Calculations on ordered Ba$_{0.5}$Sr$_{0.5}$PdTe (Pc) with MACE-MPA-0 (machine-learned potential) yield a bulk modulus of 47 GPa.
Calculations on Cl on the S site (Cl$_{\mathrm{S}}$) (next to 1 Sn and 2 Ti) in a sheet of Hf2 S10 Sn1 Ti2 (1-in-30 replacement) with hybrid DFT (HSE06) yield a calculated gap between filled and empty levels of 0.000 eV.
With r2SCAN+rVV10, we obtain for a (11$\bar{2}$0)-oriented Co1 Ni2 Si4 V2 surface (P3m1) (film thickness 7.5 Å) a magnetic moment of 0.44 μB per atom.
With BEEF-vdW, we obtain for Mg4CdGeS4Te2 (Cm) (remark: doubtful: it includes the strain energy of another functional's geometry) an energy of mixing from Mg2CdS2Te and Mg2GeS2Te in the P3m1 structure of -8.371 meV/atom.
With rMS-RPBEl, we obtain for a (100) film of Ta4Ga2C (about 7 Å thick (on the ordered crystal's own axes), with Nb for the outermost Ta) a work function of 4.04 eV.
Calculations on Zn substituting for Mg (site 1 of 3) in Ca6Mg5Al (C2/m) (1 in 10) with DFT-PBEsol yield a density of states within about 0.4 eV of the Fermi level of 0.742 states/eV per atom.
With DFT (r2SCAN), we obtain for B on the Al site (B$_{\mathrm{Al}}$) in ordered Ga$_{0.5}$Al$_{0.5}$Sb (I$\bar{4}$2d) (1-in-10 replacement) a lattice constant a of 6.106 Å, a lattice constant c of 12.23 Å, a mean distance from the doped site to its 4 nearest neighbours of 2.359 Å and a change in volume per atom of -2.277 %.
With vdW-DF-C09, we obtain for Ge on the Si site (Ge$_{\mathrm{Si}}$) (4-fold site) in Co3 Si7 (Im$\bar{3}$m) (1-in-28 replacement) (remark: doubtful: it includes the strain energy of another functional's geometry) a substitution energy of 0.42 eV.
With rev-vdW-DF2, we obtain for Ge1 S3 Sn1 (P2$_{1}$/c) a hole mass (harmonic mean over directions) of 0.783 m_e.
Calculations on O on the Cl site (O$_{\mathrm{Cl}}$) (2-fold site) in potassium manganese trichloride (I4/mcm) (1-in-24 replacement) with hybrid DFT (HSE06) yield a substitution energy of 1.67 eV.
With HSE12s, we obtain for a (110)-oriented Al5 Co1 Cu1 Pt1 surface (P4mm) (film thickness 4.0 Å) a density of states within about 0.2 eV of the Fermi level of 0.436 states/eV per atom, a spin polarisation near the Fermi level of -1.59 % and a largest spin moment on one atom of 1.923 μB.
With DFT (LDA), we obtain for a neutral interstitial C atom (C$_{\mathrm{i}}$) in Al11 Re4 (P$\bar{1}$) (supercell of 30 atoms, under rhenium-rich conditions) (remark: doubtful: it includes the strain energy of another functional's geometry) a formation energy of 1.42 eV.